First-principles data

H at an interstitial site in amorphous In-Ga oxide (In:Ga = 1:2 at. ratio) (model 7 (180 atoms/cell)) was studied in DD-PBE0 (remark: a learned potential made the glass; not checked against measurements), where its (+1/-1) charge transition level below the conduction band minimum, between the most stable site of each charge state equals -0.13 eV.

Within LAK ΔSCF on r2SCAN geometries, an In atom (with a share of the trapped electrons; neighbours O at 2.13, 2.17, 2.23 and 2.39 Å; nearest metal Zn at 3.05 Å; 1.87 Å from the defect) at an O vacancy (charge 0; the missing O was bonded to 3 In; nearest metals In at 1.9 Å, In at 1.9 Å, In at 2.3 Å, Zn at 3.5 Å and Zn at 3.5 Å) in In-Ga-Zn oxide (amorphous, 3:1:2 metal atomic ratio) (remark: not checked against measurements; a learned potential made the glass) is found to have an In 3d XPS binding energy shift vs. the mean over In atoms in the defect-free film of -0.17 eV.

tetragonal titanium aluminide [P4/mmm, #123] (CuAu-type (L1_0) structure, tension along [001] under constant 2 GPa triaxial (hydrostatic) tension, other stress components relaxed, stress and strain taken from the hydrostatic reference) was studied in r2SCAN meta-GGA (remark: past the first instability in r2SCAN), where its true stress σ at a tensile strain of 20% equals 22.1 GPa, its true stress σ at a tensile strain of 22.5% equals 24.0 GPa, its true stress σ at a tensile strain of 25% equals 25.6 GPa, its true stress σ at a tensile strain of 27.5% equals 26.9 GPa, its true stress σ at a tensile strain of 30% equals 27.8 GPa and its true stress σ at a tensile strain of 32.5% equals 28.4 GPa.

a Ge dangling bond (backed by two Ge and one O) near the interface of HfO2 on Ge(001) (0.4 Å into the Ge from interface 2, the lower (001) face of Ge against HfO2, total charge 0, reaction: Ge-H + H′2 → Ge-H′ + HH′) was studied in HISS (remark: one path at one site in one model; an end point may not be fully relaxed; the climb out of an intermediate well exceeds this barrier; more than one step, with one saddle converged; not checked against measurements), where its reverse barrier equals 0.68 eV.

The carbon-hafnium pair (C_O–Hf_Al) in α-alumina [R-3c, #167] (lowest formation energy configuration for each q) was studied in DD-r2SCAN (remark: not checked against measurements), where its minimum principal component of the elastic dipole tensor, charge state +1, Fermi level at the valence band maximum (positive for expansion) equals 17.9 eV, its middle of the three eigenvalues of the elastic dipole P, charge state q = +1, Fermi level pinned at the VBM, P > 0 for expansion equals 24.7 eV and its maximum eigenvalue of the elastic dipole tensor Pij for q = +1 and EF = E_VBM (positive = expansive) equals 34.4 eV.

Within r2SCAN meta-GGA, an O atom (bonded to 1 In and 2 Ga; 2.53 Å from the defect) at an O vacancy holding one H (charge -1; as H on metal; the missing O was bonded to 1 In and 2 Ga; nearest metals Ga at 1.9 Å, Ga at 1.9 Å, Zn at 3.0 Å, Ga at 3.1 Å and Ga at 3.2 Å) in In-Ga-Zn oxide (amorphous, 1:2:1 metal atomic ratio) (remark: not checked against measurements; a learned potential made the glass; it may ionize in a larger cell; metals trap two of the electrons, and in HSE06 such forms are almost never as stable as charge +1; includes a lasting rearrangement of the glass; without the cell's charged background, about 0.2 eV higher per unit of positive charge; with the core hole its sign may differ) is found to have an O 1s binding energy shift in the initial-state approximation, relative to the O mean in the pristine film of -0.10 eV and a ΔEB(O 1s, initial state) with respect to the same site in the defect-free cell of 0.29 eV.

the aqueous conversion of [Cu(C6H5N3)2(H2O)]⁺ (T-shaped, singlet, ligand bound by 2 ring N, protonated at ring N ×2) to [Cu(C6H5N3)2]⁺ (linear, singlet, ligand bound by 2 ring N, protonated at ring N ×2) (balanced by liquid water; ligand, in any protonation state: benzotriazole) was studied in r2SCAN-D4/SMD//B3LYP-D4 with no outer waters (remark: not checked against measurements), where its standard Gibbs free energy change at 25 °C equals -1.1 kJ/mol.

a Zn vacancy with added 2 H near the interface of amorphous Al2O3 on ZnO(11-20) (at a depth of 2.3 Å in the ZnO from interface 1) was studied in HISS (remark: one site in one model; not checked against measurements), where its ΔE_rxn for passivation at EF = (EC + EV)/2 of ZnO (molecular H2 reservoir, negative = exothermic) equals -5.93 eV.